Task: estimate the RPBE//rev-vdW-DF2 result for MoH2Cp2 adsorbed on Mo(110) precovered with 4.6 NH per nm² (1.75 nm² cell) (remark: the same calculation in rev-vdW-DF2 missed its lab check on clean surfaces; an adsorbate's ring lies on the surface, and has nearly left its metal; an adsorbed state may be short-lived; it may split as it lands).
Answer: ΔE_ads relative to the clean surface (positive = weaker adsorption) 0.68 eV